Calculated properties

Co1 Ge2 Ni1 Si4 in #6 | DFT-PBEsol (remark: doubtful: it includes the strain energy of another functional's geometry) | formation enthalpy -0.14 eV per atom
NaReO4 (sodium perrhenate) in #88 | DFT (LDA) | calculated Eg 3.49 eV